First-principles data

formula & space group & system & functional & net spin on all the Al atoms [electrons] & net spin on all the N atoms [electrons] & net spin on all the S atoms [electrons] & net spin on all the Ti atoms [electrons] \\
\hline
wurtzite AlN & P63mc & S on N's site next to Ti on Al's site, charge +1, spin 1/2, about Cs symmetry & HSE06 & 0.06 & 0.08 & 0.02 & 0.84 \\